First-principles data

Compound, System, Method, Remark, Result
gaseous GeH2(OH)2, name: dihydroxygermane, binary-encounter-Bethe (BEB) theory on Hartree-Fock orbitals with an ωB97M-V threshold, not checked against measurements, peak total electron-impact ionization cross section 7.09 Å²; electron energy at the peak of the ionization cross section 84 eV
gaseous NiBr2, name: nickel dibromide, binary-encounter-Bethe (BEB) theory on Hartree-Fock orbitals with an ωB97M-V threshold, not checked against measurements; Hartree-Fock's electronic state may differ from DFT's, peak total electron-impact ionization cross section 10.5 Å²; electron energy at the peak of the ionization cross section 66 eV
gaseous C2H5Cl, name: chloroethane, binary-encounter-Bethe (BEB) theory on Hartree-Fock orbitals with an ωB97M-V threshold, -, peak total electron-impact ionization cross section 8.83 Å²
gaseous Ir(cod), "name: (1,5-cyclooctadiene)iridium", binary-encounter-Bethe (BEB) theory on Hartree-Fock orbitals with an ωB97M-V threshold, not checked against measurements; Hartree-Fock's electronic state may differ from DFT's, peak total electron-impact ionization cross section 26.8 Å²; electron energy at the peak of the ionization cross section 72 eV
gaseous ZrI4, name: zirconium tetraiodide, binary-encounter-Bethe (BEB) theory on Hartree-Fock orbitals with an ωB97M-V threshold, not checked against measurements; Hartree-Fock's electronic state may differ from DFT's, peak total electron-impact ionization cross section 24.3 Å²; electron energy at the peak of the ionization cross section 55 eV
gaseous YCl3(C2H4), name: trichloro(ethylene)yttrium, binary-encounter-Bethe (BEB) theory on Hartree-Fock orbitals with an ωB97M-V threshold, not checked against measurements; Hartree-Fock's electronic state may differ from DFT's, peak total electron-impact ionization cross section 17.7 Å²; electron energy at the peak of the ionization cross section 72 eV
gaseous SH, name: sulfanyl radical, binary-encounter-Bethe (BEB) theory on Hartree-Fock orbitals with an ωB97M-V threshold, -, peak total electron-impact ionization cross section 4.05 Å²
gaseous Cu(NH2)2, name: diamidocopper, binary-encounter-Bethe (BEB) theory on Hartree-Fock orbitals with an ωB97M-V threshold, not checked against measurements; its ionization threshold is unsure; Hartree-Fock's electronic state may differ from DFT's, peak total electron-impact ionization cross section 8.38 Å²; electron energy at the peak of the ionization cross section 83 eV